Calculated properties

DFT (r2SCAN) run on GaAl4P5 in I-4, +0.5% biaxial strain in the (110) plane finished: calculated smallest direct gap = 2.349 eV
r2SCAN+rVV10 run on GeHfO8Ti2 in Pmmm, No. 47 finished: calculated band gap = 1.8 eV
DFT-PBEsol run on RuSi in Cmcm, No. 63 finished: formation energy = -0.1 eV per atom [experiment: RuSi (phase not stated): formation enthalpy = -0.438 eV/atom (298 K)]
MACE-MPA-0 (machine-learned potential) run on AlLaNi3Zn in P2/m, No. 10 (remark: without LO-TO splitting) finished: highest zone-center phonon frequency = 300 cm⁻¹
r2SCAN+D3(BJ)-ATM+SOC run on C2RhY in Amm2, No. 38, uniaxially strained by +2% along [010] finished: volume = 13 Å³ per atom
r2SCANh+SOC run on S2SeY2 in Immm, No. 71 finished: calculated band gap = 2.8 eV
DFT (r2SCAN) run on ZnHgSe2 in Cmmm finished: density = 6.438 g/cm³, mean distance to the nearest neighbour = 2.506 Å, lattice constant a = 9.834 Å, lattice constant b = 10.66 Å, lattice constant c = 4.172 Å, mean distance from Hg to its 4 nearest neighbours = 2.672 Å
DFT-PBEsol run on TiO2 in Pna21, -1% uniaxial strain along [010] finished: lowest optical phonon at the zone centre (negative if imaginary) = 16.64 cm⁻¹, mean electronic relative permittivity = 3.207, long-wavelength refractive index (mean over directions) = 1.791 [experiment: unstrained TiO2 (phase not stated): refractive index = 2.7 (in the visible); unstrained TiO2 (rutile, P42/mnm): electronic permittivity = 7]
DFT (r2SCAN) run on Al2Ba2MgO6 in R-3m, No. 166 finished: mean electron effective mass = 0.41 electron masses
DFT (r2SCAN) run on Na2AlGaS4 in I-4 finished: formation energy = -1.3 eV per atom
DFT-PBEsol run on ScHf2N in Cmmm finished: lowest optical phonon at the zone centre (negative if imaginary) = 115.5 cm⁻¹, electron-phonon coupling constant λ = 0.374, electrons' mean free path at 300 K = 5.355 nm
DSH run on Cs2SnCd2Te4 in C2/m finished: calculated band gap = 1.8 eV
r2SCAN+D3(BJ) run on Sb2Se2Te in R3m, No. 160, uniaxially strained by -2% along [0001] finished: calculated smallest direct gap = 0.445 eV
PET-MAD-S 1.6 (machine-learned potential) run on rock-salt NZr, (110)-plane biaxial strain: -1.6% finished: energy relative to the unstrained cell = 8.225 meV/atom, mean in-plane stress, positive in tension = -6.956 GPa
mBEEF run on CMo2Zn in P-6m2, No. 187 finished: volume = 13 Å³ per atom
PET-MAD-S 1.6 (machine-learned potential) run on Pb4GeSn3 in Amm2, -2.4% biaxial strain in the (010) plane, other dimensions held (remark: without LO-TO splitting) finished: highest zone-center phonon frequency = 212 cm⁻¹
hybrid DFT (HSE06) run on Zn3S2Te in I-4m2 finished: calculated smallest direct gap = 2.129 eV
DFT-PBEsol run on Cd3LiNaO4 in Cm, No. 8 finished: bulk modulus = 69 GPa
hybrid DFT (HSE06) run on LiTaF6 in Fm-3m finished: density = 4.091 g/cm³, mean distance to the nearest neighbour = 1.919 Å, lattice constant a = 7.884 Å, mean distance from the Ta site to its 6 nearest neighbours = 1.902 Å
DD-r2SCANH run on AlCuMg2S4 in I-42m, No. 121 finished: calculated band gap = 4.2 eV
DFT-PBEsol run on Bi3Rb3SSe3Te2 in Cm, No. 8 finished: bulk modulus = 32 GPa
DFT-PBEsol run on MoPt in Pmma, No. 51, +1% strain along [001], no Poisson relaxation finished: lowest optical phonon at the zone centre (negative if imaginary) = 94.52 cm⁻¹
PET-MAD-S 1.6+D3(BJ) (machine-learned potential) run on AlBiCaO in P63mc, No. 186 finished: elastic constant C44 = 30.64 GPa, Poisson's ratio (Hill average) = 0.253, longitudinal speed of sound in a polycrystal = 4.275 km/s, transverse speed of sound in a polycrystal = 2.459 km/s, elastic Debye temperature = 290.3 K
r2SCAN-L run on Hf3Te2 in I4/mmm, No. 139, (001)-plane biaxial strain: -0.75% finished: density of states within about 0.2 eV of the Fermi level = 0.434 states/eV per atom